underdense amorphous InGaZnO4 of density 5.53 g/cm³, O atom (of a hydroxyl; neighbours Zn at 1.98 Å (which has 4 O), In at 2.15 Å (5 O), In at 2.49 Å (6 O); H at 1.020 Å; 1.02 Å from the defect) at interstitial H (charge +1; as a hydroxyl; nearest metals Zn at 2.3 Å, Ga at 2.5 Å, In at 2.6 Å, Zn at 2.8 Å and In at 2.9 Å)
functional: HSE06 on r²SCAN geometries
remark: such values missed their lab check; a learned potential made the glass
¹⁷O quadrupole coupling C_Q (eQV_zz/h): -3.24 MHz
quadrupolar asymmetry parameter η_Q: 0.86